First-principles data

Formula & Symmetry & Case & Theory & Remark & Result \\
\hline
CdZn2F6 & Pbcn & - & HSE06 & - & computed min. direct gap 5.77 eV; computed E_gap with SO coupling 5.76 eV \\
Ni2SbTe2 & P63/mmc & (0001) surface & RPBE & - & C adsorption energy (RPBE) 4.83 eV; O adsorption energy (RPBE) 2.22 eV; RPBE adsorption energy of C relative to that of O 2.61 eV \\
LiBa2Mg2Al5N8 & P-1 & - & HSE06 & - & V/N 12 Å³/atom \\
Zn3In3As4Te2 (116) surface & P-4m2 & - & r2SCAN+rVV10 & - & surface energy 0.6 J/m^2 \\
Li2Ir & P-3m1 & face: (0 0 1) & a learned potential, on slabs that it relaxed and DFT didn't & - & area-weighted surface energy of the Wulff shape (MLIP-relaxed slabs, no DFT relaxation) 1.08 J/m^2; surface area share of the dominant form in the equilibrium morphology (slabs relaxed by ML potential, not DFT) 31 %; equilibrium crystal shape (ECS) flatness (slabs relaxed by ML potential, not DFT) 1.28; equilibrium morphology elongation (slabs optimised with an ML potential, not with DFT) 1; ECS sphericity from MLFF-relaxed slabs without DFT relaxation 0.95; A({001})/A_total in the Wulff construction (slabs relaxed by MLIP only, not DFT) 18 % \\
Rb3GdSc2O6 & P6_322 & - & r2SCAN & the magnetic order is undecided & magnetic moment per atom 0.6 μB/atom \\
Ni3Pt2Be4 & I4/mmm & neutral missing platinum atom (v_{Pt}), Pt-rich & r2SCAN & - & defect formation enthalpy ΔHf 1.7 eV \\
Pd7PtIn2Al2 (001) surface & Pm & - & RPBE & on the first side of (001), C next to Pd, O to In and Pd & RPBE energy barrier for dissociative chemisorption of CO2(g) 2.08 eV; dissociative chemisorption energy of CO2 with fragments on neighbouring sites at the RPBE level 1.61 eV; DFT-RPBE transition state energy for dissociative chemisorption of CO2 2.08 eV \\